Simulation summary

KCu2AsS4 (space group I-42m) was studied in r2SCAN+rVV10, where its calculated density equals 3.74 g/cm3, its formation energy with respect to competing phases equals 94 meV/atom and its cohesive energy (E_coh) equals 3.53 eV per atom.

Within r²SCAN, GeSeS (space group P4₂/nmc, no. 137) is found to have a magnetic moment of 0.0 μB per atom.

LiBaMgGaSiN₄ (space group P4₂, no. 77) was studied in r2SCAN+U, at the ground state's structure, where its estimated EC − E_5d(Ce³⁺) equals 0.93 eV.

MnFeSi₂Te₂ (space group C2/m, no. 12) (elements: Fe and Mn) was studied in r²SCAN, where its minimum Fe/Mn site-exchange energy equals 1.24 eV.

BaBeSiO₂F₄ (space group P-1, no. 2) was studied in r²SCAN, where its enthalpy of formation equals -3.6 eV per atom.

Within r²SCAN, BaHfSb₂ (space group R-3m, no. 166) is found to have an enthalpy of formation of -0.9 eV per atom.

Within G0W0 with spin-orbit coupling, GaAsO₄ (space group P2₁/c, no. 14) is found to have a calculated Eg of 5.6 eV.

Ta₂SiC (space group P6₃/mmc, no. 194) was studied in r²SCAN, where its magnetic moment equals 0.0 μB per atom.